Formula  System  Method  Remark  ¹¹⁵In NMR quadrupolar coupling parameter C_Q [MHz]
amorphous InGaZnO4 (cooled at 3 K/ps)  In atom (bonded to 5 O; 3.51 Å from the defect) at interstitial H (charge -1; as a hydroxyl; nearest metals In at 2.5 Å, In at 2.5 Å, In at 2.7 Å, Zn at 2.8 Å and Zn at 2.8 Å)  LAK on r2SCAN geometries  such values missed their lab check, which had only other elements; a learned potential made the glass; it may ionize in a larger cell; metals trap two of the electrons, and in HSE06 such forms are almost never as stable as charge +1; includes a lasting rearrangement of the glass; the sign means little, as η is near 1  297